- α-cristobalite SiO2(101) with 4.9 Si-CH3 per nm², surface Si atom (bonded to 3 O, and to O of the adsorbate; 2.3 Å below the adsorbate-free surface's top heavy atom) beside reacted RuO4 (turned into CH3O4Ru (with CH3 from the slab, on Si)), coverage 0.61 per nm²: r2SCAN+rVV10 (remark: other products may be lower) distance from Si to its nearest bonded O neighbour 1.60 Å, Si-O bond length (max) 1.62 Å, r(Si_surf–O_ads) 1.64 Å